[harmonic transition-state theory on r²SCAN+rVV10//rev-vdW-DF2] the reaction H2O* + O* → 2 OH* on Si-terminated CoSi2(111) (remark: the same calculation in rev-vdW-DF2 missed its lab check on barriers; a lower minimum than the products' lies just after the saddle; no saddle, as the path falls straight to the products): log10 of the backward rate constant in s⁻¹ (300 °C, per site at unit coverages) = 2.8